With harmonic transition-state theory on rev-vdW-DF2, we obtain for the reaction MoH2Cp2* → MoHCp2* + H* on Mo(321) precovered with 10.8 NH per nm² (1.67 nm² cell) (remark: this method missed its lab check on clean surfaces' barriers; a pose with a barely broken bond is lower; an adsorbed state may be short-lived; no saddle, as the path falls straight to the products; may be too fast, as any rise to the separated fragments isn't counted) a log10 of the forward rate constant in s⁻¹ (200 °C) of 11.3, a log10 of the forward rate constant in s⁻¹ (300 °C) of 11.3 and a log10 of the forward rate constant in s⁻¹ (400 °C) of 11.3. Calculations on the reaction Ru(EtCp)(dmpd)* → Ru(dmpd)* + (EtCp)* on Ru(10-15) precovered with 5.9 CO per nm² (1.69 nm² cell, dmpd: 2,4-dimethylpentadienyl) with harmonic transition-state theory on optB88-vdW//rev-vdW-DF2 (remark: the same calculation in rev-vdW-DF2 missed its lab check on clean surfaces' barriers; no saddle was found on the path; may be too fast, as any rise to the separated fragments isn't counted) yield a log10 of the forward rate constant in s⁻¹ (200 °C) of 12.9, a log10 of the forward rate constant in s⁻¹ (300 °C) of 13.1 and a log10 of the forward rate constant in s⁻¹ (400 °C) of 13.1.